zinc-blende ZnS, Cu substitutional on Zn, 25% Cu / DFT (PBE) (remark: doubtful) / net magnetic moment of the simulation cell (spin only) 0.312 μB / maximum local spin moment 0.121 μB
zinc-blende cadmium telluride (F$\bar{4}$3m), (110) slab, 4.6 Å film / PBEsol+D3 / surface energy per unit area 0.38 J m-2
YTiCdSi2 (P3m1) / PET-OMat-S (machine-learned potential) / atomic volume 21.5 A^3/atom
β-Si3N4 (P63/m), neutral Si vacancy, 28-atom cell / HSE06 hybrid DFT (remark: doubtful: differences from other cells or methods may come from unequal k-meshes, smearings or other settings) / calculated largest E$_{g}$ near the Fermi energy 4.195 eV / net magnetic moment of the simulation cell (spin only) 2.001 μB / maximum local spin moment 0.778 μB; vs experiment: undoped Si3N4 (amorphous): band gap = 5.0 eV (298 K)
MgPbO2 (P4/nmm), (100) surface, 4.8 Å film / DFT (PBE) / average nearest-neighbor distance ⟨d$_{NN}$⟩ 2.052 Å / height difference between the highest and lowest nuclei in the film 3.438 Å / separation of the closest pair of atoms 1.853 Å
zirconium dioxide, (010) slab, about 8 Å thick / r2SCAN meta-GGA / CBM depth below vacuum 1.28 eV
MgScSe2I (I-4m2, #119), (100) facet, 8.5 Å slab / rev-vdW-DF2 / ionization potential 5.28 eV
orthorhombic ordered Ge$_{0.5}$Si$_{0.5}$O$_{2}$ (Cmmm), (010) slab, 9.2 Å film / rigid-ion Morse (force field) / surface energy per unit area 1.95 J m-2
WS2 (P63/mmc), I substituting for S, 1 in 16 / DFT (PBEsol) (remark: doubtful: it includes the strain energy of another functional's geometry) / substitution energy E$_{sub}$ 2.55 eV
RuNiSi2 (P21), (100) surface, 13.7 Å film / DFT (PBEsol) / average nearest-neighbor distance ⟨d$_{NN}$⟩ 2.342 Å / height difference between the highest and lowest nuclei in the film 12.60 Å / separation of the closest pair of atoms 2.292 Å
MnRh2O4 (Fd-3m) / DFT (PBEsol) / maximum local spin moment 4.162 μB
Ga2AlPAs2 (Imm2), (010) surface, 17.8 Å film / HSE06@PBE / calculated bandgap energy 1.49 eV